Task: estimate the PBEsol result for an ultrathin sheet of S₂W (+0.5% biaxial strain in its plane).
Answer: electron affinity 3.9 eV

Task: estimate the r2SCAN result for an ultrathin sheet of OSn (-1.5% uniaxial strain along a shortest lattice vector).
Answer: electron affinity 2.4 eV